1. WMoS4 [P-6m2], temperature: 300, mass of: W, mass: 96.0: Boltzmann equation in r²SCAN+rVV10, with W's mass set to 96 relative coherence contribution to the lattice thermal conductivity at 300 K (BTE, r2SCAN, one element's mass changed) 0.04 %, 4-phonon to total scattering rate ratio τ_4ph⁻¹/τ_tot⁻¹ for heat-carrying modes with one element's mass rescaled (phonon BTE, r2SCAN, 300 K) 2.0 %, Λ50 at 300 K (phonon BTE, r2SCAN, mass of one element changed) 186.3 nm, BTE-calculated LTC along the a axis at 300 K using r2SCAN with one element assigned a different mass 117.41 W/(m K), b-axis lattice thermal conductivity at 300 K (BTE, r2SCAN) with the atomic mass of one element changed 117.41 W/(m K), c-axis lattice thermal conductivity at 300 K from the Boltzmann transport equation in r2SCAN with the atomic mass of one element altered 3.16 W/(m K)
2. zinc-blende beryllium selenide [No. 216], temperature: 300, mass of: Be, mass: 22.2: Boltzmann equation in r²SCAN, with Be's mass set to 22.2 relative coherence contribution to the lattice thermal conductivity at 300 K (BTE, r2SCAN, one element's mass changed) 0.58 %, 4-phonon to total scattering rate ratio τ_4ph⁻¹/τ_tot⁻¹ for heat-carrying modes with one element's mass rescaled (phonon BTE, r2SCAN, 300 K) 6.8 %, Λ50 at 300 K (phonon BTE, r2SCAN, mass of one element changed) 161.7 nm, BTE-calculated LTC along the a axis at 300 K using r2SCAN with one element assigned a different mass 67.32 W/(m K), b-axis lattice thermal conductivity at 300 K (BTE, r2SCAN) with the atomic mass of one element changed 67.32 W/(m K), c-axis lattice thermal conductivity at 300 K from the Boltzmann transport equation in r2SCAN with the atomic mass of one element altered 67.32 W/(m K)
3. ordered Ge0.25Si0.75C [No. 121], temperature: 300, grain: 20, mass of: Ge, mass: 28.1: Boltzmann equation in r²SCAN, with Ge's mass set to 28.1 relative coherence contribution to the lattice thermal conductivity at 300 K (BTE, r2SCAN, one element's mass changed) 0.09 %, 4-phonon to total scattering rate ratio τ_4ph⁻¹/τ_tot⁻¹ for heat-carrying modes with one element's mass rescaled (phonon BTE, r2SCAN, 300 K) 1.2 %, Λ50 at 300 K (phonon BTE, r2SCAN, mass of one element changed) 625.4 nm, BTE-calculated LTC along the a axis at 300 K using r2SCAN with one element assigned a different mass 372.56 W/(m K), b-axis lattice thermal conductivity at 300 K (BTE, r2SCAN) with the atomic mass of one element changed 372.56 W/(m K), c-axis lattice thermal conductivity at 300 K from the Boltzmann transport equation in r2SCAN with the atomic mass of one element altered 337.07 W/(m K)
4. chalcopyrite BeSiAs2 [I-42d], temperature: 300, mass of: Be, mass: 65.4: Boltzmann equation in r²SCAN, with Be's mass set to 65.4 relative coherence contribution to the lattice thermal conductivity at 300 K (BTE, r2SCAN, one element's mass changed) 0.49 %, 4-phonon to total scattering rate ratio τ_4ph⁻¹/τ_tot⁻¹ for heat-carrying modes with one element's mass rescaled (phonon BTE, r2SCAN, 300 K) 6.8 %, Λ50 at 300 K (phonon BTE, r2SCAN, mass of one element changed) 223.4 nm, BTE-calculated LTC along the a axis at 300 K using r2SCAN with one element assigned a different mass 45.13 W/(m K), b-axis lattice thermal conductivity at 300 K (BTE, r2SCAN) with the atomic mass of one element changed 45.13 W/(m K), c-axis lattice thermal conductivity at 300 K from the Boltzmann transport equation in r2SCAN with the atomic mass of one element altered 43.05 W/(m K)
5. CuHg2GaS4 [I-42m], temperature: 300, mass of: Ga, mass: 114.8: Boltzmann equation in r²SCAN, with Ga's mass set to 114.8 relative coherence contribution to the lattice thermal conductivity at 300 K (BTE, r2SCAN, one element's mass changed) 12.00 %, 4-phonon to total scattering rate ratio τ_4ph⁻¹/τ_tot⁻¹ for heat-carrying modes with one element's mass rescaled (phonon BTE, r2SCAN, 300 K) 34.0 %, Λ50 at 300 K (phonon BTE, r2SCAN, mass of one element changed) 7.0 nm, BTE-calculated LTC along the a axis at 300 K using r2SCAN with one element assigned a different mass 1.49 W/(m K), b-axis lattice thermal conductivity at 300 K (BTE, r2SCAN) with the atomic mass of one element changed 1.49 W/(m K), c-axis lattice thermal conductivity at 300 K from the Boltzmann transport equation in r2SCAN with the atomic mass of one element altered 0.73 W/(m K)
6. AgHg2GaTe4 [No. 121], temperature: 300, mass of: Hg, mass: 108.0: Boltzmann equation in r²SCAN+rVV10, with Hg's mass set to 108 relative coherence contribution to the lattice thermal conductivity at 300 K (BTE, r2SCAN, one element's mass changed) 16.41 %, 4-phonon to total scattering rate ratio τ_4ph⁻¹/τ_tot⁻¹ for heat-carrying modes with one element's mass rescaled (phonon BTE, r2SCAN, 300 K) 39.1 %, Λ50 at 300 K (phonon BTE, r2SCAN, mass of one element changed) 12.6 nm, BTE-calculated LTC along the a axis at 300 K using r2SCAN with one element assigned a different mass 0.74 W/(m K), b-axis lattice thermal conductivity at 300 K (BTE, r2SCAN) with the atomic mass of one element changed 0.74 W/(m K), c-axis lattice thermal conductivity at 300 K from the Boltzmann transport equation in r2SCAN with the atomic mass of one element altered 0.62 W/(m K)
7. zircon-type hafnium(IV) silicate, temperature: 300, mass of: Hf, mass: 18.0: Boltzmann equation in r²SCAN, with Hf's mass set to 18 relative coherence contribution to the lattice thermal conductivity at 300 K (BTE, r2SCAN, one element's mass changed) 2.34 %, 4-phonon to total scattering rate ratio τ_4ph⁻¹/τ_tot⁻¹ for heat-carrying modes with one element's mass rescaled (phonon BTE, r2SCAN, 300 K) 3.6 %, Λ50 at 300 K (phonon BTE, r2SCAN, mass of one element changed) 67.3 nm, BTE-calculated LTC along the a axis at 300 K using r2SCAN with one element assigned a different mass 31.13 W/(m K), b-axis lattice thermal conductivity at 300 K (BTE, r2SCAN) with the atomic mass of one element changed 31.13 W/(m K), c-axis lattice thermal conductivity at 300 K from the Boltzmann transport equation in r2SCAN with the atomic mass of one element altered 35.69 W/(m K)
8. CaTa2O4 [No. 57], temperature: 300, mass of: Ca, mass: 24.3: Boltzmann equation in r²SCAN, with Ca's mass set to 24.3 relative coherence contribution to the lattice thermal conductivity at 300 K (BTE, r2SCAN, one element's mass changed) 0.65 %, 4-phonon to total scattering rate ratio τ_4ph⁻¹/τ_tot⁻¹ for heat-carrying modes with one element's mass rescaled (phonon BTE, r2SCAN, 300 K) 2.4 %, Λ50 at 300 K (phonon BTE, r2SCAN, mass of one element changed) 98.8 nm, BTE-calculated LTC along the a axis at 300 K using r2SCAN with one element assigned a different mass 52.87 W/(m K), b-axis lattice thermal conductivity at 300 K (BTE, r2SCAN) with the atomic mass of one element changed 12.12 W/(m K), c-axis lattice thermal conductivity at 300 K from the Boltzmann transport equation in r2SCAN with the atomic mass of one element altered 55.30 W/(m K)
9. Cd2GeTe4 [No. 82], temperature: 300, mass of: Cd, mass: 200.6: Boltzmann equation in r²SCAN+rVV10, with Cd's mass set to 200.6 relative coherence contribution to the lattice thermal conductivity at 300 K (BTE, r2SCAN, one element's mass changed) 1.82 %, 4-phonon to total scattering rate ratio τ_4ph⁻¹/τ_tot⁻¹ for heat-carrying modes with one element's mass rescaled (phonon BTE, r2SCAN, 300 K) 12.5 %, Λ50 at 300 K (phonon BTE, r2SCAN, mass of one element changed) 67.6 nm, BTE-calculated LTC along the a axis at 300 K using r2SCAN with one element assigned a different mass 2.53 W/(m K), b-axis lattice thermal conductivity at 300 K (BTE, r2SCAN) with the atomic mass of one element changed 2.53 W/(m K), c-axis lattice thermal conductivity at 300 K from the Boltzmann transport equation in r2SCAN with the atomic mass of one element altered 1.41 W/(m K)
10. Li2BeGe [No. 216], temperature: 300, mass of: Li, mass: 1.0: Boltzmann equation in r²SCAN+rVV10, with Li's mass set to 1 relative coherence contribution to the lattice thermal conductivity at 300 K (BTE, r2SCAN, one element's mass changed) 1.52 %, 4-phonon to total scattering rate ratio τ_4ph⁻¹/τ_tot⁻¹ for heat-carrying modes with one element's mass rescaled (phonon BTE, r2SCAN, 300 K) 9.8 %, Λ50 at 300 K (phonon BTE, r2SCAN, mass of one element changed) 54.7 nm, BTE-calculated LTC along the a axis at 300 K using r2SCAN with one element assigned a different mass 13.54 W/(m K), b-axis lattice thermal conductivity at 300 K (BTE, r2SCAN) with the atomic mass of one element changed 13.54 W/(m K), c-axis lattice thermal conductivity at 300 K from the Boltzmann transport equation in r2SCAN with the atomic mass of one element altered 13.54 W/(m K)
11. CdIn2GeN4 [No. 121], temperature: 300, grain: 20, mass of: Ge, mass: 114.8: Boltzmann equation in r²SCAN+rVV10, with Ge's mass set to 114.8 relative coherence contribution to the lattice thermal conductivity at 300 K (BTE, r2SCAN, one element's mass changed) 0.00 %, 4-phonon to total scattering rate ratio τ_4ph⁻¹/τ_tot⁻¹ for heat-carrying modes with one element's mass rescaled (phonon BTE, r2SCAN, 300 K) 5.0 %, Λ50 at 300 K (phonon BTE, r2SCAN, mass of one element changed) 215.9 nm, BTE-calculated LTC along the a axis at 300 K using r2SCAN with one element assigned a different mass 40.36 W/(m K), b-axis lattice thermal conductivity at 300 K (BTE, r2SCAN) with the atomic mass of one element changed 40.36 W/(m K), c-axis lattice thermal conductivity at 300 K from the Boltzmann transport equation in r2SCAN with the atomic mass of one element altered 38.14 W/(m K)
12. ZnSiN2 [I-42d], temperature: 300, mass of: Si, mass: 72.6: Boltzmann equation in r²SCAN, with Si's mass set to 72.6 relative coherence contribution to the lattice thermal conductivity at 300 K (BTE, r2SCAN, one element's mass changed) 0.36 %, 4-phonon to total scattering rate ratio τ_4ph⁻¹/τ_tot⁻¹ for heat-carrying modes with one element's mass rescaled (phonon BTE, r2SCAN, 300 K) 3.2 %, Λ50 at 300 K (phonon BTE, r2SCAN, mass of one element changed) 324.3 nm, BTE-calculated LTC along the a axis at 300 K using r2SCAN with one element assigned a different mass 60.33 W/(m K), b-axis lattice thermal conductivity at 300 K (BTE, r2SCAN) with the atomic mass of one element changed 60.33 W/(m K), c-axis lattice thermal conductivity at 300 K from the Boltzmann transport equation in r2SCAN with the atomic mass of one element altered 70.01 W/(m K)